Task: estimate the PBEsol+DMFT result for Mn2FeNi9 (space group P-3m1).
Answer: calculated E_g 0.00 eV

Task: estimate the HSE06 result for InGaTe2 (space group P4/mmm, no. 123).
Answer: calculated E_g 0.00 eV

Q: What does r²SCAN+SOC give for Pd5Sn7 (space group I4mm, no. 107) (-3% [100] uniaxial strain)?
A: The calculated E_g is 0.00 eV.

Task: estimate the CAM-B3LYP result for Cu4Hg2SiGeS8 (space group Pm, no. 6) (-0.5% [100] uniaxial strain).
Answer: calculated E_g 4.29 eV

Q: What does WC give for CsRbLi4P2 (space group Pmm2, no. 25)?
A: The calculated E_g is 0.78 eV.

Task: estimate the PBEsol result for LaSc2In2N5 (space group Imm2) (on the lattice of YSc2In2N5).
Answer: calculated E_g 0.64 eV

Task: estimate the B1WC result for InAuI2 (space group C2/m) (+1% uniaxial strain along [100], other dimensions held).
Answer: calculated E_g 1.17 eV

Q: What does r2SCAN give for Nb2CrMn (space group Fm-3m, no. 225) (uniaxially strained by +2% along [001], zero transverse strain)?
A: The calculated E_g is 0.00 eV.

Task: estimate the HSE06 result for ZrNi3Si2 (space group P6/mmm, no. 191).
Answer: calculated E_g 0.00 eV

Q: What does r2SCAN give for InGa5As6 (space group P31m) (+3% uniaxial strain along [11-20], other dimensions held)?
A: The calculated E_g is 0.41 eV.

Task: estimate the PBEsol result for CsKPdGe2 (space group P-6m2, no. 187).
Answer: calculated E_g 0.37 eV

Task: estimate the DD-r²SCANH result for YSF (space group Pnma, no. 62).
Answer: calculated E_g 4.71 eV